DFT results

crystal  space group  case  theory  remark  result
Ti$_3$AlC–monoclinic HfO$_2$–Ti$_3$AlC junction with all three layers (001)-oriented  -  Al atom (bonded to 1 O at 1.87 Å and 7 Ti at 2.74 to 3.10 Å; 3.2 Å from the defect's centre; in the electrode's outer plane) at La on Ti's site (0.5 Å outside the electrode's outer plane) in a stack  r2SCAN meta-GGA  one small model of the interface; atoms move off their sites; the stack's own moments are left out  Bader charge of Al (ground state) -0.38 e
the reaction Ir(C2H4)2(Cp)* → Ir(cyclo[CCHCHCHCH])(C2H4)2* + H* on Ir(211) precovered with 5.5 H per nm²  -  1.82 nm² cell  harmonic transition-state theory on RPBE//rev-vdW-DF2  the barrier may be far too high, as the path may not begin at the reactant's lowest pose; may be too fast, as any rise to the separated fragments isn't counted  log10 of the reaction probability per collision from the gas (300 °C, if the layer doesn't block it) -14.6
alpha-aluminium oxide  -  $\mathrm{Y_{Al}}$–$\mathrm{Ga_{Al}}$, energetically preferred configuration in each charge state  HSE06 hybrid DFT  the supercell may bias an open shell's anisotropy; not checked against measurements  slope of the formation energy with tensile biaxial strain in the (001) plane (charge +1, Fermi level at the valence band top) -435 meV/%; slope of the formation energy with tensile strain under uniaxial stress along [100] (charge +1, Fermi level at the valence band top, minimum over orientations) -175 meV/%; slope of the formation energy with tensile strain under uniaxial stress along [100] (charge +1, Fermi level at the valence band top, maximum over orientations) -130 meV/%
monoclinic hafnium dioxide  P2$_1$/c  $\mathrm{S_{O}}$–$\mathrm{Al_{Hf}}$, energetically preferred configuration in each charge state  DD-r2SCAN  not checked against measurements  relaxation volume (charge -1, Fermi level at the valence band top) 12.2 Å³; relaxation volume (charge -1, Fermi level at the conduction band bottom) 10.9 Å³; slope of the formation energy with tensile biaxial strain in the (001) plane (charge -1, Fermi level at the valence band top) -54 meV/%; slope of the formation energy with tensile strain under uniaxial stress along [100] (charge -1, Fermi level at the valence band top) -88 meV/%
SiI adsorbed on the Co/Si-terminated CoSi$_2$(110) surface  -  -  r2SCAN+rVV10//rev-vdW-DF2  the same calculation in rev-vdW-DF2 missed its lab check  formation energy (against SiH4(g), HI(g) and H2(g)) -2.03 eV
bare β-Si$_3$N$_4$ (0001) surface  -  surface Si atom (bonded to 3 N, and to C of the adsorbate; 0.3 Å below the adsorbate-free surface's top heavy atom) beside reacted Pt(MeCp)Me3 (split into C9H15Pt (on N and Si) and H (on N)), adsorbed at an areal density of 0.67/nm²  r2SCAN ΔSCF on r2SCAN+rVV10 geometries  its lab check passed, but had no case like this; the surface is metastable, as it has a lower form; other products may be lower  core-level Si 2p3/2 binding energy (from the vacuum level of the adsorbate-free surface, calibrated to one measured line) 106.37 eV; core-level Si 2p3/2 binding-energy shift (relative to the substrate's own line) -0.44 eV; initial-state part of the Si 2p3/2 shift (relative to the substrate's own line) -0.33 eV; final-state (screening) part of the Si 2p3/2 shift (relative to the substrate's own line) -0.11 eV
Ta2Si  I4/mcm  added Ta atom, having taken the site of one Si, which it pushed off  PBEsol + dilute-defect thermodynamics  not checked against measurements  effective formation energy at low temperature (stoichiometric crystal) 7.36 eV
γ-InSe (R3m) with As on 6.25% of the Se sites (1.1×10²¹ cm⁻³)  -  bulk layered crystal, periodic array of neutral dopants, site beside 3 In (in its layer's lower half, along z), at the undoped r2SCAN+rVV10 lattice, site symmetry 3m, no spin-orbit coupling  TASK on r2SCAN+rVV10 geometries  the same calculation in HSE06 missed its lab check; another form is close in energy, and other methods may prefer it  calculated change in the band gap on doping (between the host-like band edges) -0.184 eV
InGaZnO4  P2/m  Li on Zn's site next to interstitial F, with its cations ordered, net spin 1 μB at charge -1 and 0 μB at charge -2  HISS  the pair isn't bound at some charges; such values missed their lab check  vertical emission energy if radiative (electron capture at charge -1) 0.36 eV; vertical photoionization energy (electron release from charge -2) 3.38 eV; vertical emission energy if radiative (hole capture at charge -2) 0.67 eV; vertical photoionization energy (hole release from charge -1) 3.69 eV
(101) surface of α-cristobalite SiO$_2$ with 4.9 Q³ silanols/nm²  -  band of the O-H stretch of hydrogen-bonded OH bonded to Si (one mode per cell) at the reacting site before the step Al-O-H* + Hf(NMe2)4 → Al-O-Hf(NMe2)3* + HNMe2 (earlier: AlMe3 monomer binds at O-H and loses Me as CH4, then H2O replaces the grafted group's Me with OH, releasing CH4 (twice)), simulation cell of 1.6 nm²  r2SCAN+rVV10  such values missed their lab check in r2SCAN+rVV10; rough for a hydrogen-bonded group  anharmonic wavenumber (Morse estimate) 2943 cm-1
cubic (B1) Al$_{0.67}$Sc$_{0.33}$N with 2.08% cation-site Hf and 2.08% anion-site C substitution  -  zero pressure, one Al$_{31}$Sc$_{16}$HfCN$_{47}$ SQS  r2SCAN+rVV10  this method missed its lab check  energy relative to the wurtzite phase 96.7 meV per formula unit
H/Ge(110) at a coverage of one H on every top-layer Ge atom  -  etch step Br2(g) → Br (on a further Ge and a further Ge) + Br (on a further H), with the surface's Ge-Ge and Ge-H parted, which frees HBr (the first reaction of Br2 near the Ge-Ge back bond of (*Ge)(*GeH)2GeH), in-plane cell area of 1.36 nm²  r2SCAN+rVV10  -  zero-point correction to the activation barrier (from the adsorbed state) 0.00 eV; zero-point correction to the transition-state energy (relative to the separated reactants) 0.01 eV; zero-point correction to the adsorption energy before reaction 0.01 eV; zero-point correction to the reaction energy (from the separated reactants to the product) 0.02 eV
amorphous In-Ga oxide (In:Ga = 1:1)  -  In atom (neighbours O at 2.08, 2.13, 2.18, 2.26 and 2.30 Å; H at 1.84 Å; nearest metal Ga at 3.09 Å; 1.84 Å from the defect) at an O vacancy holding one H (charge -1; as H on metal; the missing O was bonded to 1 In and 2 Ga; nearest metals Ga at 1.6 Å, Ga at 1.6 Å, In at 2.3 Å, In at 3.4 Å and Ga at 3.6 Å)  LAK ΔSCF on r2SCAN geometries  not checked against measurements; a learned potential made the glass; metals trap two of the electrons, and in HSE06 such forms are almost never as stable as charge +1; without the cell's charged background, about 0.2 eV higher per unit of positive charge  core-level In 3d binding-energy shift (relative to its element's mean in the defect-free film) -0.29 eV
hexagonal GaN (gallium(III) nitride)  P6$_3$mc  Fe substituting for Ga at an undissociated basal screw dislocation, Burgers vector 1/3⟨11-20⟩, line along ⟨11-20⟩, core structure: shuffle set, in the middle of a six-membered ring, one defect per 12.7 Å of line  HSE06 on r2SCAN geometries  the same calculation in r2SCAN missed its lab check in Si  binding energy to the dislocation (positive if they attract, charge 0) 0.40 eV; binding energy to the dislocation (positive if they attract, charge +1) 0.87 eV
cubic ordered In$_{0.75}$Al$_{0.25}$As  P-43m  point defect $\mathrm{K_{Al}}$, chemically ordered alloy  HSE06 hybrid DFT  spin-orbit coupling matters here, and is left out; a charge may not be stable  transition level above valence band (+1/0) 0.11 eV; transition level below conduction band (+1/0) 0.93 eV; transition level above valence band (0/-1) 0.52 eV; transition level below conduction band (0/-1) 0.52 eV; transition level above valence band (-1/-2) 0.63 eV; transition level below conduction band (-1/-2) 0.41 eV
bulk diffusion of C in W  -  -  RPBE  the same calculation in r2SCAN missed its lab check  activation energy including any defect formation 1.48 eV